First-principles data

| formula | symmetry | case | experiment | theory | remark | result |
|---|---|---|---|---|---|---|
| AlBN2 | P21/c | - | - | DFT (r2SCAN) | - | energy of formation -1.34 eV/atom |
| Ba1 Cu2 F12 Ni2 | Pn-3, cubic | - | - | r²SCAN+U | - | net moment 0.00 μB/atom |
| Nb2 Se5 Ta1 | Cmcm, orthorhombic | - | - | r²SCAN+rVV10 | - | net moment 0.00 μB/atom |
| BaYO(BO3) | C2 | - | - | DFT (r2SCAN) | - | energy of formation -3.25 eV/atom |
| MnRhCuAl2 | I4mm | - | - | DFT (r2SCAN) | - | density 6.82 g/cm³; energy above competing phases 69 meV/atom; cohesive energy 4.51 eV/atom; states at Fermi level 0.46 per eV per atom |
| Al2 C3 Ca1 Si1 | Pnma, orthorhombic | - | - | DFT (r2SCAN) | - | volume 12.2 Å³/atom |
| Na4CdFe2SnO8 | C2/m | - | - | DFT (r2SCAN) | - | volume 11.5 Å³/atom |
| Au3 Mn2 Sb3 | P63cm, hexagonal | - | - | r²SCAN+rVV10 | - | density 9.74 g/cm³; energy above competing phases 121 meV/atom; cohesive energy 3.42 eV/atom; states at Fermi level 0.34 per eV per atom |
| TiCr2Ir3 | P2/c | - | - | DFT (r2SCAN) | - | energy of formation -0.48 eV/atom |
| Ba4 Li1 Mn1 O12 Te1 W1 | Cm, monoclinic | - | - | r²SCAN+U | - | shear modulus 63 GPa; Young's modulus 158 GPa |
| As3 Au5 Ge2 | P1, triclinic | - | - | r²SCAN+rVV10 | - | energy of formation 0.06 eV/atom |
| HoCr2O5 | P21/c | double counting: following, kelvin: 600 | - | PBEsol+DMFT at 600 K, paramagnetic | 4f levels left out; 4f moments left out | gap of the paramagnet by DMFT 0.7 eV; paramagnet's largest lasting local moment along one axis by DMFT 2.80 μB; largest instantaneous local moment along one axis by DMFT 3.02 μB |
| Cd5 F5 H6 O7 Tl1 | P1, triclinic | - | - | r²SCAN+rVV10 | - | volume 11.3 Å³/atom |
| N1 Zr3 | P6322, hexagonal | - | - | DFT (r2SCAN) | - | density 6.52 g/cm³; cohesive energy 6.50 eV/atom; states at Fermi level 0.386 per eV per atom |
| lanthanum aluminium oxide | R-3, rhombohedral | - | LaAlO3 (perovskite, R-3c): band gap 5.6 eV | DFT (r2SCAN) | - | computed least direct gap 4.65 eV |
| La1 Mn1 O4 Rh1 | Pnma, orthorhombic | - | - | r²SCAN+U | - | net moment 0.00 μB/atom |